compound, case, method, remark, segregation energy relative to a substitutional site in bulk CuAl2 (negative = favorable segregation) [eV]
W substituting for Al at the (211) twin boundary in θ-CuAl2, "substituted for the most compressed Al atom, one solute atom per 0.74 nm² of grain boundary", r2SCAN, not checked against measurements, -0.37